triclinic IrRu5Nb4 (P-1, #2) by DFT-r2SCAN => D(E) averaged from about 0.2 eV below to about 0.2 eV above EF 0.601 states/eV per atom